Formula, Method, Net moment [μB/atom]
Sr2Sb2O7 weberite, r²SCAN, 0.00